Calculated properties

Q: What does DD-RSH-CAM give for Te on Se's site in Zn4SeS3 in P-43m (an ordered alloy)?
A: The distance from the Te atom to its nearest neighbour, S (charge +2) is 2.48 Å and the displacement of the Te atom from the lattice site (charge +2) is 0.62 Å.

Q: What does DD-RSH-CAM give for Te_S in CdI2-type hafnium disulfide?
A: The distance from the Te atom to its nearest neighbour, S (charge +4) is 2.42 Å, the displacement of the Te atom from the lattice site (charge +4) is 1.30 Å, the distance from the Te atom to its nearest neighbour, Hf (charge 0) is 2.86 Å and the displacement of the Te atom from the lattice site (charge 0) is 0.37 Å.